BaO₄ (P2/m) by r2SCAN+D3(BJ) -> average nearest-neighbor distance at the 10-coordinate Ba site 2.807 Å